Simulation summary

formula  symmetry  case  method  remark  result
CaMgAu2  P4/mmm  -  HSE06 hybrid DFT  -  density of states within about 0.2 eV of the Fermi energy 0.353 states/eV per atom; Fermi-surface average of v_F 9.188 10⁵ m/s
ordered Hf₀.₅Zr₀.₅SSe  P3m1, No. 156  -  PBEsol0  -  computed largest spacing between adjacent energy levels near the Fermi level 1.989 eV; computed occupied-unoccupied gap 1.989 eV
ordered ZrPtGa₀.₅Al₀.₅  Amm2, No. 38  -  DFT (PBEsol)  -  cell volume per atom 16.8 Å³ per atom
CuAuAgZn₄  P2/m, No. 10  -  r2SCAN meta-GGA  -  density of states within about 0.4 eV of the Fermi energy 0.246 states/eV per atom
HgZn₂Se₂Te(112̄0) slab  P3m1, No. 156  film thickness 8.4 Å  BLYP+D3  -  ionisation energy 5.24 eV
Ba2Ga3Al4Ge  P-4m2  neutral Ga interstitial, 40-atom cell  BEEF-vdW  -  density of states within about 0.4 eV of the Fermi energy 0.307 states/eV per atom
Ni₃Fe₄Cu  Cmmm, No. 65  -  PET-OMat-S (machine-learned potential)  -  enthalpy of formation -0.01 eV per atom
PtSeTe  P3̄m1, No. 164  2D slab, 2-layer stack  rev-vdW-DF2  -  work function φ 5.25 eV
Be₆NiO₈  Fm3̄m, No. 225  -  HSE06 hybrid DFT  -  ρ_calc 4.056 g/cm³; average distance from each atom to its closest neighbor 1.813 angstrom; unit-cell edge length a 7.333 angstrom; average distance from Be to its 6 nearest neighbors 1.833 angstrom
ordered ZnSe₀.₅S₀.₂₅Te₀.₂₅  I4̄2m, No. 121  -  DFT (PBEsol)  -  second-order elastic constant C33 88.29 GPa; second-order elastic constant C44 40.08 GPa; highest Γ-point phonon frequency of the simulation cell 298.8 cm^-1; ΔH_mix relative to Zn₄Se₃Te (I4̄2m) and Zn₄S₃Te (I4̄2m) -2.516 meV atom⁻¹; Poisson's ratio (Voigt–Reuss–Hill average) 0.305; longitudinal sound velocity v_l (polycrystalline) 4.415 km s⁻¹
ordered Cd₂Sn₂.₅Ge₀.₅O₈  P1̄, No. 2  neutral point defect Snᵢ, 26 atoms per supercell, pure elements as reference  optPBE-vdW  doubtful: it includes the strain energy of another functional's geometry  formation energy E_f 0.34 eV
Sc₂NbB₆  P6/mmm, No. 191  -  HSE03  -  computed electronic band gap 0.00 eV
CV₂  P3̄m1, No. 164  point defect In_{V}, substitution level 1/18  mBEEF  -  density of states within about 0.4 eV of the Fermi energy 0.537 states/eV per atom
Sr2Ag2ZrS5  C2/m  (010) surface, 5.8 Å film  DFT (PBEsol)  -  ionisation energy 4.69 eV
Fe2P2O7  P21/c  -  r2SCAN+rVV10  -  enthalpy of formation -2.10 eV per atom
xifengite (Fe₅Si₃)  -  point defect Sb_{Fe} (15-fold site), substitution level 1/20  SCAN+rVV10  doubtful: it includes the strain energy of another functional's geometry  energy of substitution 2.92 eV
CaY2O2  I4/mmm  (100) surface, 3.9 Å film  r2SCAN meta-GGA  -  average distance from each atom to its closest neighbor 2.507 angstrom; film thickness measured between the outermost atomic centers 3.167 angstrom; separation of the closest pair of atoms 2.157 angstrom
Co₃NiCu₄  P3m1, No. 156  -  PET-OMat-S (machine-learned potential)  -  K_0 167 GPa
Rh₂InSn(100) slab  I4/mmm, No. 139  film thickness 8.7 Å  r2SCAN meta-GGA  -  work function φ 4.63 eV
MgPb₂Sn₂S₅  R3m, No. 160  -  MACE-MPA-0 (machine-learned potential)  -  lowest Γ-point phonon frequency excluding acoustic modes (imaginary reported as negative) 29.34 cm^-1
thortveitite-type yttrium pyrosilicate  -  point defect Fe_{Si}, substitution level 1/6  HSE06 hybrid DFT  -  unit-cell edge length a 6.921 angstrom; b 8.961 angstrom; length of lattice vector c 4.800 angstrom; average distance from the impurity site to the 4 nearest atoms 1.761 angstrom; relative change in volume per atom 1.710 %
Sc₃HfSn₂C₂(112̄0) slab  P3m1, No. 156  film thickness 5.0 Å  DFT (PBEsol)  -  computed electronic band gap 0.00 eV
Co₆Zn₂CdSi₃  Cmmm, No. 65  -  r2SCAN+rVV10  -  enthalpy of formation -0.20 eV per atom
ordered SrSe₀.₂₅Te₀.₇₅  Cmmm, No. 65  -  HSE06 hybrid DFT  -  computed electronic band gap 2.50 eV